Calculated properties

compound	case	method	remark	result
a-InGaZnO4 obtained at a quenching rate of 270 K ps⁻¹	O atom (bonded to 1 In and 3 Zn at 1.89 to 2.17 Å) (the lower in coupling of 2 such), defect-free, melt-quenched sample 8	r2SCAN meta-GGA	such values missed their lab check; a learned potential made the glass	quadrupole coupling C_Q of ¹⁷O 2.59 MHz; field-gradient asymmetry η 0.25
amorphous In-Ga-Zn oxide (In:Ga:Zn = 3:1:1)	O atom (bonded to 2 In, 1 Ga and 1 Zn at 1.87 to 2.37 Å), defect-free, quenched sample 3	HSE06 on r2SCAN geometries	such values missed their lab check; a learned potential made the glass	quadrupole coupling C_Q of ¹⁷O 4.14 MHz
amorphous In-Ga oxide (In:Ga = 1:1)	O atom (bonded to 4 In; 3.61 Å from the defect) at interstitial H (charge +1; as a hydroxyl; nearest metals In at 2.6 Å, In at 2.7 Å, In at 2.7 Å, In at 3.0 Å and Ga at 3.0 Å)	LAK on r2SCAN geometries	such values missed their lab check; a learned potential made the glass; includes a lasting rearrangement of the glass	quadrupole coupling C_Q of ¹⁷O 2.51 MHz
a-Ga-Zn-O (cation ratio Ga:Zn = 1:2)	O atom (bonded to 1 Ga and 3 Zn at 1.89 to 2.02 Å), defect-free, melt-quenched sample 1	r2SCAN meta-GGA	such values missed their lab check; a learned potential made the glass	quadrupole coupling C_Q of ¹⁷O 2.95 MHz; field-gradient asymmetry η 0.25
amorphous In-Ga-Zn oxide (In:Ga:Zn = 1:3:6)	O atom (bonded to 2 In and 1 Ga at 1.83 to 2.31 Å), defect-free, quenched sample 2	r2SCAN with semicore states	such values missed their lab check; a learned potential made the glass	quadrupole coupling C_Q of ¹⁷O 4.39 MHz
In-Ga-Zn oxide (amorphous, 2:1:1 metal atomic ratio)	O atom (bonded to 2 In, 1 Ga and 1 Zn; 4.00 Å from the defect) at an O vacancy (charge +2; the missing O was bonded to 2 In and 1 Ga; nearest metals In at 2.2 Å, Ga at 2.7 Å, Zn at 2.7 Å, In at 2.7 Å and Zn at 3.0 Å)	LAK on r2SCAN geometries	such values missed their lab check; a learned potential made the glass	quadrupole coupling C_Q of ¹⁷O 2.76 MHz
In-Ga-Zn oxide (amorphous, 1:2:1 metal atomic ratio)	O atom (bonded to 1 In, 2 Ga and 1 Zn; 2.84 Å from the defect) at interstitial H (charge -1; as H on metal; nearest metals Zn at 1.8 Å, In at 1.9 Å, Zn at 2.8 Å, Ga at 3.0 Å and Zn at 3.2 Å)	HSE06 on r2SCAN geometries	such values missed their lab check; a learned potential made the glass; usually not the lowest form at this charge; includes a lasting rearrangement of the glass; the sign means little, as η is near 1	quadrupole coupling C_Q of ¹⁷O -2.21 MHz
In-Ga-Zn oxide (amorphous, 1:1:4 metal atomic ratio)	O atom (bonded to 1 In, 1 Ga and 1 Zn; 3.55 Å from the defect) at an O vacancy holding one H (charge +1; as H on metal; the missing O was bonded to 1 Ga and 2 Zn; nearest metals Zn at 1.9 Å, Ga at 1.9 Å, Zn at 2.3 Å, Zn at 3.5 Å and In at 3.6 Å)	LAK on r2SCAN geometries	such values missed their lab check; a learned potential made the glass	quadrupole coupling C_Q of ¹⁷O 4.61 MHz
amorphous form of In2O3	O atom (bonded to 3 In; 3.15 Å from the defect) at interstitial H (charge +1; as a hydroxyl; nearest metals In at 2.4 Å, In at 2.4 Å, In at 2.8 Å, In at 2.9 Å and In at 3.3 Å)	r2SCAN meta-GGA	such values missed their lab check; a learned potential made the glass	quadrupole coupling C_Q of ¹⁷O 5.50 MHz; field-gradient asymmetry η 0.34
In-Ga-Zn oxide (amorphous, 1:1:2 metal atomic ratio)	O atom (bonded to 1 In, 1 Ga and 2 Zn at 1.88 to 2.31 Å), defect-free, melt-quenched sample 5	HSE06 on r2SCAN geometries	such values missed their lab check; a learned potential made the glass; the sign means little, as η is near 1	quadrupole coupling C_Q of ¹⁷O -3.59 MHz
amorphous In-Ga-Zn oxide (In:Ga:Zn = 5:1:3)	O atom (bonded to 2 In and 2 Zn; 2.70 Å from the defect) at interstitial H (charge -1; as H on metal; nearest metals Zn at 1.7 Å, In at 2.0 Å, In at 3.0 Å, Zn at 3.1 Å and In at 3.5 Å)	HSE06 on r2SCAN geometries	such values missed their lab check; a learned potential made the glass; usually not the lowest form at this charge	quadrupole coupling C_Q of ¹⁷O 3.74 MHz
amorphous Ga2O3	O atom (bonded to 3 Ga at 1.86 to 1.89 Å) (the highest in coupling of 3 such), defect-free, quenched sample 1	r2SCAN with semicore states	such values missed their lab check; a learned potential made the glass	quadrupole coupling C_Q of ¹⁷O 6.87 MHz
amorphous In-Ga-Zn oxide (In:Ga:Zn = 5:1:6)	O atom (bonded to 1 In and 3 Zn; 3.64 Å from the defect) at interstitial H (charge -1; as H on metal; nearest metals Zn at 1.7 Å, Zn at 1.7 Å, Zn at 1.8 Å, In at 2.9 Å and Zn at 3.3 Å)	LAK on r2SCAN geometries	such values missed their lab check; a learned potential made the glass; usually not the lowest form at this charge; includes a lasting rearrangement of the glass	quadrupole coupling C_Q of ¹⁷O 2.26 MHz
In-Ga-Zn oxide (amorphous, 4:1:1 metal atomic ratio)	O atom (bonded to 1 In, 1 Ga and 2 Zn; 3.49 Å from the defect) at interstitial H (charge -1; as H on metal; nearest metals Zn at 1.7 Å, In at 2.3 Å, In at 2.4 Å, In at 2.5 Å and In at 3.0 Å)	HSE06 on r2SCAN geometries	such values missed their lab check; a learned potential made the glass; usually not the lowest form at this charge; includes a lasting rearrangement of the glass	quadrupole coupling C_Q of ¹⁷O 1.84 MHz
amorphous In-Ga-Zn oxide (In:Ga:Zn = 3:1:2)	O atom (bonded to 1 In and 3 Zn; 2.90 Å from the defect) at interstitial H (charge -1; as H on metal; nearest metals In at 1.8 Å, Ga at 2.2 Å, Zn at 2.3 Å, In at 3.1 Å and In at 3.3 Å)	HSE06 on r2SCAN geometries	such values missed their lab check; a learned potential made the glass; usually not the lowest form at this charge	quadrupole coupling C_Q of ¹⁷O -2.80 MHz
amorphous In-Ga-Zn oxide (In:Ga:Zn = 1:3:2)	O atom (bonded to 1 In, 1 Ga and 2 Zn at 1.89 to 2.25 Å), defect-free, quenched sample 7	r2SCAN with semicore states	such values missed their lab check; a learned potential made the glass	quadrupole coupling C_Q of ¹⁷O 1.70 MHz